Simulation summary

According to r²SCAN, AlMgF5 (space group #19) has an average QTAIM atomic volume of Mg of 4.6 Å³, an average QTAIM atomic volume of Al of 3.1 Å³ and an average QTAIM atomic volume of F of 13.2 Å³.
According to r²SCAN, FeZr2Hf6 (space group #189) has an average QTAIM atomic volume of Hf of 20.1 Å³, an average QTAIM atomic volume of Zr of 24.8 Å³ and an average QTAIM atomic volume of Fe of 21.1 Å³.
According to r²SCAN, AlNiYb (space group #189) has an average QTAIM atomic volume of Yb of 15.7 Å³, an average QTAIM atomic volume of Ni of 22.9 Å³ and an average QTAIM atomic volume of Al of 13.9 Å³.
At the r²SCAN level, Cu2Bi2CeO4S2 (space group #139) shows an average QTAIM atomic volume of Ce of 15.3 Å³, an average QTAIM atomic volume of Bi of 18.7 Å³, an average QTAIM atomic volume of Cu of 12.2 Å³, an average QTAIM atomic volume of O of 12.6 Å³ and an average QTAIM atomic volume of S of 22.2 Å³.
According to r²SCAN, Ni4Sc5Si6 (space group #71) has an average QTAIM atomic volume of Sc of 10.9 Å³, an average QTAIM atomic volume of Ni of 15.2 Å³ and an average QTAIM atomic volume of Si of 18.8 Å³.
According to r²SCAN, AuPdTa3 (space group #107) has an average QTAIM atomic volume of Ta of 16.2 Å³, an average QTAIM atomic volume of Pd of 17.3 Å³ and an average QTAIM atomic volume of Au of 19.7 Å³.
At the r²SCAN level, Zn7P10 (space group Fdd2) shows an average QTAIM atomic volume of Zn of 14.1 Å³ and an average QTAIM atomic volume of P of 20.7 Å³.
At the r²SCAN level, TmPS (space group #62) shows an average QTAIM atomic volume of Tm of 13.8 Å³, an average QTAIM atomic volume of P of 20.0 Å³ and an average QTAIM atomic volume of S of 23.3 Å³.
At the r²SCAN level, Fe4TmB (space group #191) shows an average QTAIM atomic volume of Tm of 14.5 Å³, an average QTAIM atomic volume of Fe of 13.2 Å³ and an average QTAIM atomic volume of B of 9.6 Å³.
At the r²SCAN level, SrCmIO6 (space group P-31c) shows an average QTAIM atomic volume of Sr of 18.1 Å³, a mean atomic basin volume of curium from Bader analysis of 18.7 Å³, an average QTAIM atomic volume of I of 8.4 Å³ and an average QTAIM atomic volume of O of 15.9 Å³.
According to r2SCAN+rVV10, CsCdAuS2 (space group Cmme) has an average QTAIM atomic volume of Cs of 36.6 Å³, an average QTAIM atomic volume of Cd of 18.2 Å³, an average QTAIM atomic volume of Au of 26.2 Å³ and an average QTAIM atomic volume of S of 28.5 Å³.
At the r²SCAN level, Zn17Ba2 (space group #166) shows an average QTAIM atomic volume of Ba of 24.9 Å³ and an average QTAIM atomic volume of Zn of 16.6 Å³.
At the r2SCAN+rVV10 level, Sr4Ge2Bi5 (space group P2/m) shows an average QTAIM atomic volume of Sr of 21.0 Å³, an average QTAIM atomic volume of Ge of 30.5 Å³ and an average QTAIM atomic volume of Bi of 41.7 Å³.
At the r2SCAN+rVV10 level, K2Na3TlCl6 (space group C2/m) shows an average QTAIM atomic volume of K of 20.6 Å³, an average QTAIM atomic volume of Na of 9.4 Å³, an average QTAIM atomic volume of Tl of 30.8 Å³ and an average QTAIM atomic volume of Cl of 35.3 Å³.
According to r²SCAN, CuPd5Mg2 (space group #55) has an average QTAIM atomic volume of Mg of 5.3 Å³, an average QTAIM atomic volume of Pd of 19.1 Å³ and an average QTAIM atomic volume of Cu of 12.1 Å³.
At the r²SCAN level, Ca2Zn3In (space group Cm) shows an average QTAIM atomic volume of Ca of 14.9 Å³, an average QTAIM atomic volume of Zn of 24.2 Å³ and an average QTAIM atomic volume of In of 31.3 Å³.
At the r²SCAN level, GaCuPt14 (space group #38) shows an average QTAIM atomic volume of Pt of 15.7 Å³, an average QTAIM atomic volume of Cu of 10.3 Å³ and an average QTAIM atomic volume of Ga of 10.4 Å³.
At the r²SCAN level, Sc4NSe2S (space group #10) shows an average QTAIM atomic volume of Sc of 10.7 Å³, an average QTAIM atomic volume of N of 16.8 Å³, an average QTAIM atomic volume of Se of 27.6 Å³ and an average QTAIM atomic volume of S of 23.7 Å³.
At the r²SCAN level, Cu2PdTi2 (space group #129) shows an average QTAIM atomic volume of Ti of 11.2 Å³, an average QTAIM atomic volume of Pd of 18.5 Å³ and an average QTAIM atomic volume of Cu of 14.9 Å³.
According to r²SCAN, Au2PtF8 (space group #14) has an average QTAIM atomic volume of Pt of 12.3 Å³, an average QTAIM atomic volume of Au of 18.5 Å³ and an average QTAIM atomic volume of F of 12.6 Å³.
According to r²SCAN, In2Pd2Sr (space group #139) has an average QTAIM atomic volume of Sr of 20.1 Å³, an average QTAIM atomic volume of Pd of 25.0 Å³ and an average QTAIM atomic volume of In of 23.8 Å³.
According to r²SCAN, Cu14PtPd (space group #38) has an average QTAIM atomic volume of Pd of 14.8 Å³, an average QTAIM atomic volume of Pt of 17.1 Å³ and an average QTAIM atomic volume of Cu of 11.5 Å³.
At the r²SCAN level, MoVB3 (space group #63) shows an average QTAIM atomic volume of V of 8.9 Å³, an average QTAIM atomic volume of Mo of 11.3 Å³ and an average QTAIM atomic volume of B of 7.9 Å³.
According to r²SCAN, BiO2 (space group #52) has an average QTAIM atomic volume of Bi of 16.2 Å³ and an average QTAIM atomic volume of O of 14.2 Å³.
According to r2SCAN+rVV10, C14H12B2O4 (space group #14) has an average QTAIM atomic volume of C of 11.5 Å³, an average QTAIM atomic volume of H of 4.7 Å³, an average QTAIM atomic volume of B of 2.1 Å³ and an average QTAIM atomic volume of O of 17.9 Å³.
At the r²SCAN level, Ta2CoAs (space group Amm2) shows an average QTAIM atomic volume of Ta of 15.0 Å³, an average QTAIM atomic volume of Co of 13.4 Å³ and an average QTAIM atomic volume of As of 17.5 Å³.
According to r²SCAN, Rh2ScGe (space group #139) has an average QTAIM atomic volume of Sc of 9.3 Å³, an average QTAIM atomic volume of Rh of 17.7 Å³ and an average QTAIM atomic volume of Ge of 14.8 Å³.
According to r²SCAN, In3PtIrY3 (space group #174) has an average QTAIM atomic volume of Y of 15.4 Å³, an average QTAIM atomic volume of Ir of 27.9 Å³, an average QTAIM atomic volume of Pt of 28.1 Å³ and an average QTAIM atomic volume of In of 27.6 Å³.
According to r2SCAN+rVV10, BaSe2 (space group #8) has an average QTAIM atomic volume of Ba of 29.2 Å³ and an average QTAIM atomic volume of Se of 38.0 Å³.
According to r²SCAN, AgRbGeF6 (space group #149) has an average QTAIM atomic volume of Rb of 27.7 Å³, an average QTAIM atomic volume of Ag of 21.9 Å³, an average QTAIM atomic volume of Ge of 5.5 Å³ and an average QTAIM atomic volume of F of 16.1 Å³.
According to r²SCAN, KNaTl2O2 (space group Cm) has an average QTAIM atomic volume of K of 19.8 Å³, an average QTAIM atomic volume of Na of 10.5 Å³, an average QTAIM atomic volume of Tl of 34.9 Å³ and an average QTAIM atomic volume of O of 16.0 Å³.
At the r²SCAN level, Na2UTiN4 (space group P2/m) shows an average QTAIM atomic volume of Na of 8.4 Å³, an average QTAIM atomic volume of U of 15.0 Å³, an average QTAIM atomic volume of Ti of 8.1 Å³ and an average QTAIM atomic volume of N of 15.8 Å³.